First-principles data

* P at the Σ19 (331)[11̄0] symmetric tilt grain boundary in fcc Cu, 0.9 solutes per nm² of boundary: DFT (PBEsol) (remark: the same calculation in r2SCAN missed its lab check) segregation energy at the most favorable segregation site, referenced to the lowest-energy bulk Cu site (negative means segregation is favorable) -0.50 eV